Calculated properties

## rhombohedral CuInAsCl [R3m]
RPBE+D3 results
mean magnitude of the group velocity on the Fermi surface: 3.753 10⁵ m/s

## tetragonal Ba2LaNbO6 [P4/mmm]
DFT (PBEsol) results
formation energy: -2.9 eV/atom

## GeSiS4 [P-4m2]
PBE+D3(BJ) results
arithmetic mean of the Voigt and Reuss shear moduli: 19.44 GPa
Hill-averaged Young's modulus: 48.83 GPa
c11: 160.2 GPa
c12: -5.74 GPa
c13: 11.04 GPa

## trigonal ordered Al0.5Ga0.5P [P3m1]
GFN1-xTB (tight binding) results
c44: 30.82 GPa
Poisson's ratio (Voigt–Reuss–Hill average): 0.267
Vickers hardness H_V from an empirical formula: 5.714 GPa
isotropic aggregate V_P: 6.298 km/s
polycrystalline shear wave velocity: 3.549 km/s
elastic-constant Debye temperature T_D: 420.0 K

## rhombohedral Li2ZrTeO6 [R3], ε_biax = +0.8% in the (0001) plane
DFT (PBE) results
computed direct gap E_g,dir: 3.131 eV

## cubic Al2Ru [Fm-3m]
optB86b-vdW results
bulk elastic modulus: 131 GPa

## hexagonal hafnium carbide [P6_3/mmc]
CHGNet 0.3.0 (machine-learned potential) results
cell volume per atom: 13 Å3/atom

## rhombohedral ordered Si0.5Ge0.5 [R-3m]
PET-OMAD-S (machine-learned potential) results
arithmetic mean of the Voigt and Reuss shear moduli: 45.41 GPa
Hill-averaged Young's modulus: 113.6 GPa
c11: 144.8 GPa
c12: 47.32 GPa
c13: 36.81 GPa
c33: 151.9 GPa

## trigonal ScGe2SbTe5 [P3m1], ε_biax = +0.75% in the (0001) plane
rev-vdW-DF2 results
strain perpendicular to the (0001) plane: -0.597 %

## rhombohedral CaMn4O8 [R-3m], (0001) in-plane biaxial strain of +1%, no out-of-plane cell relaxation
PW91 results
DOS near E_F (about ±0.4 eV): 0.413 states/eV per atom
spin polarization P close to the Fermi level: -99.42 %
largest local spin magnetic moment μ_spin: 2.379 μB

## Be2TaVC2 [P-6m2], +0.75% biaxial strain in the (10-10) plane
DFT (PBEsol) results
DOS near E_F (about ±0.2 eV): 0.480 states/eV per atom
total energy per atom referenced to zero strain: 1.264 meV atom⁻¹
half-trace of the in-plane stress tensor (compression negative): 3.747 GPa

## hexagonal WMoS2Se2 [P-6m2]
PBE+D3(BJ) results
c13: 12.17 GPa
c33: 68.08 GPa
c44: 23.03 GPa

## orthorhombic MgZnHf2O6 [Pmc2_1]
HSE06@PBE results
computed bandgap energy: 5.2 eV

## indium(III) telluride, two-dimensional (2D) nanosheet, using the Sb2Te3 cell parameters
DFT-LDA results
softest optical mode frequency at q = 0 (negative if unstable): -58.99 cm⁻¹

## hexagonal Ru2CO [P-6m2]
r2SCAN+rVV10 results
remark: doubtful: it includes the strain energy of another functional's geometry
formation energy: 0.1 eV/atom

## Ge2SnSiO8 [P1], -2.25% biaxial strain in the (001) plane
DFT (PBEsol) results
total energy per atom referenced to zero strain: 2.836 meV atom⁻¹
half-trace of the in-plane stress tensor (compression negative): -1.193 GPa

## rhombohedral ZrTaCSi [R3m]
DFT (PBE) results
cell volume per atom: 15 Å3/atom

## delafossite copper scandium oxide [R-3m]
DFT (PBEsol) results
remark: doubtful
direction-averaged hole mass m_h (harmonic mean): 0.901 mₑ

## tetragonal ordered BaCl0.4Br1.6 [P4/n]
DFT (PBEsol) results
remark: without LO-TO splitting
maximum zone-center phonon frequency (no LO-TO splitting): 183 cm⁻¹

## orthorhombic CoAg [Cmmm]
PET-OMat-S (machine-learned potential) results
formation energy: 0.5 eV/atom

## monoclinic ordered Ge0.5Si2.5N4 [Pm], ε_biax = -3.6% in the (100) plane
DFT (PBE) results
computed bandgap energy: 4.0 eV

## tetragonal scandium tantalate [P-4m2]
SevenNet-l3i5+D3(BJ) (machine-learned potential) results
cell volume per atom: 10 Å3/atom

## Ti2Sn3S5Se5 [P3m1], +3% biaxial strain in the (0001) plane
PBE+D3(BJ) results
strain perpendicular to the (0001) plane: -2.494 %

## cubic Rb3PBr6 [Fm-3m]
vdW-DF-cx results
formation energy: -1.6 eV/atom

## MgSnN2 [P3m1]
PBEsol+D3(BJ) results
remark: without LO-TO splitting
maximum zone-center phonon frequency (no LO-TO splitting): 659 cm⁻¹

## HfMoN2 [P-3m1], P-3m1 order with 8% unlike pairs
r2SCAN meta-GGA results
DOS near E_F (about ±0.4 eV): 0.401 states/eV per atom

## hexagonal ScPbPBr2 [P-6m2], 3 GPa
DFT-LDA results
computed bandgap energy: 0.8 eV

## B2 RuGa [Pm-3m]
r2SCAN meta-GGA results
DOS near E_F (about ±0.2 eV): 0.836 states/eV per atom
mean magnitude of the group velocity on the Fermi surface: 5.085 10⁵ m/s
orientationally averaged unscreened plasma frequency: 7.583 eV
product of resistivity and electron mean free path, averaged over directions: 5.850 10⁻¹⁶ Ω m²

## orthorhombic Y2PF3 [Cmmm]
DFT (PBEsol) results
computed direct gap E_g,dir: 0.904 eV

## spinel zinc indate, uniaxially strained by +1% along [111]
CHGNet 0.3.0 (machine-learned potential) results
total energy per atom referenced to zero strain: 0.484 meV atom⁻¹
uniaxial stress (tension positive): 1.214 GPa

## rhombohedral In3Ga4P7 [R3m], (0001) in-plane biaxial strain of -4.5%, no out-of-plane cell relaxation
GFN1-xTB (tight binding) results
total energy per atom referenced to zero strain: 55.72 meV atom⁻¹
half-trace of the in-plane stress tensor (compression negative): -9.244 GPa

## tetragonal ordered Hf0.5Ti0.5O2 [I4_1/a]
DFT (PBEsol) results
cell volume per atom: 10 Å3/atom